First-principles data

SCAN predicts that MgAgHf<sub>2</sub>Zr<sub>2</sub>Pd<sub>2</sub> [P4mm] ((1+1) SL) has a density of electronic states g(E) within roughly 0.4 eV on either side of the Fermi level of 0.511 states/eV per atom.

DFT-PBEsol predicts that Hf<sub>2</sub>Zr<sub>2</sub>CN<sub>2</sub> [I-4m2] ((1+1) SL) has a formation enthalpy of -1.4 eV per atom.

DFT-PBEsol predicts that Th2SnPbS6 [Pm] (1 + 1 superlattice) has an effective mass of electrons of 1.17 m_e.

DFT-HSE06 predicts that A15 Mo<sub>3</sub>Si has a calculated VBM–CBM gap of 0.0 eV. In experiments on Mo3Si (Pm-3n), the band gap is 0 eV (a metal, no gap).